Ba2CrO4 [P2_1/c] by r2SCAN+U => electron effective mass 1.50 m0